When La2Au3GaAl4 (P-4m2) is calculated with mBEEF, the density of states within about 0.4 eV of the Fermi level is 0.411 states/eV per atom.

When a (010) film of Ti2GaGe3 (about 11 Å thick (on the ordered crystal's own axes), with Hf for the outermost Ti) is calculated with v2-sregTM, the work function is 4.59 eV.

We ran hybrid DFT (HSE06) on the (11-20) surface plane of Sr2PdCuAs2 (P-6m2) (8.4-Å-thick slab) and found that its density of states within about 0.2 eV of the Fermi level is 0.251 states/eV per atom.

When MgTiTa (P4/nmm) is calculated with DFT-PBEsol, the density of states within about 0.2 eV of the Fermi level is 0.941 states/eV per atom.

When PtPd4Ni4 (I4/mmm) is calculated with EAM (force field), the lowest optical phonon at the zone centre (negative if imaginary) is 101.1 cm⁻¹.

We ran hybrid DFT (HSE06) on Nb2Pt (I4/mcm) and found that its density of states within about 0.2 eV of the Fermi level is 0.666 states/eV per atom.

When a Mn_Mo center (site 4 of 4) in Mo3RuN4 (P-6m2) (16.7% Mn-doped) is calculated with DFT (r2SCAN) (remark: doubtful: this method may have relaxed the cell to another structure than the given one), the net spin moment of the cell is 6.254 μB and the largest spin moment on one atom is 3.388 μB.

We ran r2SCAN+rVV10 on the (100) surface plane of RuRhNi2 (I-4m2) (7.2-Å-thick slab) and found that its density of states within about 0.2 eV of the Fermi level is 1.667 states/eV per atom.

We ran DFT-PBEsol on the (110) surface plane of MgScZr2 (Pmm2) (10.3-Å-thick slab) and found that its density of states within about 0.2 eV of the Fermi level is 1.363 states/eV per atom.

When the (110) surface of WPd2Ag (P4/mmm) (5.9 Å film) is calculated with DFT-PBEsol, the computed band gap is 0.00 eV.

We ran r2SCAN+SOC on the (001) surface plane of TiPd4 (I4/m) (3.8-Å-thick slab) and found that its surface energy is 1.78 J/m².

We ran DFT (r2SCAN) on Mg2Ir2Si (C2/m) and found that its density of states within about 0.4 eV of the Fermi level is 0.386 states/eV per atom.

We ran SevenNet-l3i5 (machine-learned potential) on Ti6In2O (Fm-3m) and found that its volume is 16.1 Å³ per atom.

When the (100) surface plane of K2NaSbO4 (I-4) (9.2-Å-thick slab) is calculated with HISS+SOC, the computed smallest direct gap is 5.200 eV.

When CaFeO2Br (C2/m) is calculated with hybrid DFT (HSE06), the computed band gap is 2.81 eV.

When Mg2La8Ag4ZnCu (P2/m) is calculated with DFT-PBEsol, the volume is 26.5 Å³ per atom.

We ran PET-OMat-S (machine-learned potential) on SiGe17C2 (Cm) (closely spaced dopants) and found that its interaction energy of the pair (negative for attraction) is 0.336 eV.

We ran DFT (r2SCAN) on La2Ir2Au (P2/m) and found that its lattice constant a is 4.060 Å, its lattice constant b is 4.029 Å, its lattice constant c is 7.493 Å, its density is 12.10 g/cm³, its mean distance to the nearest neighbour is 2.801 Å and its mean distance from Ir to its 7 nearest neighbours is 2.853 Å.

When the (100) surface plane of Nb3N (Pnma) (5.5-Å-thick slab) is calculated with DFT (r2SCAN), the work function is 3.67 eV.

When Nb2V3Al (P63/mmc) is calculated with SG4, the density of states within about 0.4 eV of the Fermi level is 1.100 states/eV per atom.

When a Sc_Ru[0] center in ScRuGa (P-62m) (27-atom host supercell, chemical potentials taken from the elemental phases) is calculated with DFT (LDA) (remark: doubtful: it includes the strain energy of another functional's geometry), the formation energy is 0.30 eV.

When CsYMnBr6 (P312) is calculated with EV93, the largest spin moment on one atom is 4.476 μB.

We ran HISS on the (11-20) surface of Sc2Au4ZnGa (R-3m) (9.2 Å film) (remark: doubtful: it includes the strain energy of another functional's geometry) and found that its surface energy is 1.09 J/m².

We ran DFT (r2SCAN) on a La_Sc[0] center (next to 12 Al, 3 La and 1 Sc) in LaSc3Al8 (P3m1) (36-atom supercell) and found that its density of states within about 0.4 eV of the Fermi level is 0.524 states/eV per atom.